Simulation summary

Calculations on a neutral Te vacancy (site 2 of 7) in HgZn7SeTe7 [Pm] (32-atom cell) with DFT-r2SCAN yield an avg. 1NN radial relaxation around the defect (+ outward, − inward) of -0.080 Å and a largest displacement of a host atom of 1.113 Å.
Calculations on the Be_Cu defect (site 1 of 2) in AsCu3Se4 [#121] (1 out of 12) with DFT-HSE06 yield a N(E) within ~0.4 eV of E_F of 0.155 states/eV per atom.
With vdW-DF2, we obtain for the Ga_Ge defect (site 1 of 8) in tantalum niobium molybdenum germanide TaNb2MoGe8 [#6] (1 out of 16) a N(E) within ~0.4 eV of E_F of 0.581 states/eV per atom.
Calculations on AsCdSbSn(010) surface [#9] (4.5 Å thick film) with DFT-HSE06 yield an ionization energy of 5.41 eV.
With DFT-r2SCAN, we obtain for the Pt_Fe defect (site 2 of 3) in Fe7Ni intermetallic [#123] (1 out of 28) a N(E) within ~0.4 eV of E_F of 0.804 states/eV per atom, a spin polarization near the Fermi level of -66.26 %, a net spin magnetic moment per cell of 74.72 Bohr magnetons and a maximum atom-resolved spin moment of 2.730 Bohr magnetons.
With TASK, we obtain for a (11-20) film of YbHg2 (about 10 Å thick, with Ag for the outermost Hg) (remark: 4f levels left out) a theoretical band gap of 0.00 eV.
With MACE-MPA-0 (machine-learned potential), we obtain for Ge substituting for Sb (site 1 of 3) in BiSb3S6 [P21/m] (1 in 12) a substitutional energy of 0.13 eV.
With TASK, we obtain for Zr2Ag4Zn3 [Fmmm] a N(E) within ~0.2 eV of E_F of 0.374 states/eV per atom.